| formula | symmetry | case | method | result |
|---|---|---|---|---|
| MnPd$_{2}$Ga | I4/mmm | (100) face, 4.0 Å thick | MACE-MPA-0 (machine-learned potential) | surface energy σ 1.22 J/m² |
| Ba$_{2}$MoO$_{4}$ | I4/mmm | neutral B interstitial, simulation box of 35 atoms | r2SCAN | DOS within ~0.4 eV of E$_{F}$ 0.357 states/eV per atom |
| CoCrAs$_{2}$ | Pmn2$_{1}$ | (100) face, 6.9 Å thick | LDA | workfunction 4.92 eV |
| Sn$_{2}$S$_{3}$ | - | S-site P (2-fold site) in a sheet, on 1 of 18 sublattice sites | r2SCAN+D3(BJ) | workfunction 5.31 eV |
| InVSe$_{2}$ | P$\bar{6}$m2 | (11$\bar{2}$0) face, 4.9 Å thick | PET-OMAD-S (machine-learned potential) | surface energy σ 0.91 J/m² |
| CaMgCu | Pbcm | neutral Mg-on-Ca antisite, 24-atom supercell, referenced to the pure elements | PBEsol | energy of formation 0.46 eV |
| rock-salt InAs | - | As-site N, on 1 of 16 sublattice sites | r2SCAN | DOS within ~0.4 eV of E$_{F}$ 0.405 states/eV per atom |
| K$_{2}$ZnF$_{4}$ | I4/mmm | neutral O interstitial, simulation box of 35 atoms | r2SCAN | max. displacement of host atoms 1.209 Å |
| TaMn | Pm$\bar{3}$m | (110) face, 6.4 Å thick | PBEsol | net spin moment 0.38 μ_B/atom |
| Ca$_{2}$NH | Fd$\bar{3}$m | neutral vacancy on the Ca sublattice, 32-atom supercell, referenced to the pure elements | PBEsol | energy of formation 5.08 eV |
| Hg$_{2}$Zn$_{3}$Se$_{2}$Te$_{3}$ | R3m | - | r2SCAN | V/N 28.9 Å³ per atom |
| Pt2PdSn6 | P-3m1 | (10-10) surface, 7.9 Å film | PBEsol | workfunction 4.43 eV |